Calculated properties

With DFT-r2SCAN, we obtain for CsMoSbO6 [Ima2] an average volume per atom of 15.4 A^3/atom.